| compound | symmetry | case | theory | change in volume [%] |
|---|---|---|---|---|
| La2ScAlO6 | P4/mmm | at 8 GPa | GGA-PBE | -4.117 |
| In3Ga2P3As2 | R3m | at 4 GPa | GGA-PBEsol | -5.181 |
| chalcopyrite magnesium silicon nitride | I-42d, tetragonal | at a pressure of 2.5 GPa | GGA-PBE | -1.397 |
| HfAu2 | I4/mmm | at 8 GPa | GGA-PBEsol | -4.010 |
| ordered Ge0.5Si0.5O2 | P321, trigonal | at a pressure of 3 GPa | r2SCAN meta-GGA | -6.530 |
| Sc2V2PtCu | P4/mmm, tetragonal | at a pressure of 12 GPa | GGA-PBEsol | -7.641 |
| MoSbBr | P-6m2 | at 1 GPa | PBE+D3(BJ) | -1.939 |
| tetragonal zirconium trialuminide | - | at a pressure of 7.5 GPa | r2SCAN meta-GGA | -5.855 |
| YInN2 | R-3m, rhombohedral | at a pressure of 3 GPa | GGA-PBEsol | -1.661 |
| Li2Co3F8 | R-3m, rhombohedral | at a pressure of 2 GPa | rev-vdW-DF2 | -4.159 |
| CdPbO2 | P4mm, tetragonal | at a pressure of 6 GPa | rev-vdW-DF2 | -13.08 |
| Al2NP | P3m1 | at 10 GPa | GGA-PBE | -7.461 |
| GaAlAsSb | P3m1 | at 0.5 GPa | GGA-PBEsol | -0.799 |
| hexagonal barium titanium trisulfide | P6_3/mmc, hexagonal | at a pressure of 6 GPa | GGA-PBE | -10.30 |
| LuMn4Al8 | I4/mmm, tetragonal | at a pressure of 2 GPa | GGA-PBEsol | -1.318 |
| Ga2NP | R3m, rhombohedral | at a pressure of 12 GPa | GGA-PBE | -9.280 |